Computed values

- Rh6CuNiAl4 (I4/mmm), -0.75% biaxial strain in the (100) plane: DFT-PBEsol (remark: without LO-TO splitting) top zone-centre optical mode 379 1/cm